DFT results

Rb5Br4F (I4) by r²SCAN+rVV10 → valence-band hole effective mass within the ab plane 2.9 m0, effective mass of holes in the c direction 7.5 m0
monoclinic ordered Cs1.5Rb0.5CdSn (No. 6) by r2SCAN → hole effective mass along a direction 5° from [10−1] 1.2 m0, hole effective mass along a direction 3° from [101] 2.9 m0, hole effective mass along the b axis 2.9 m0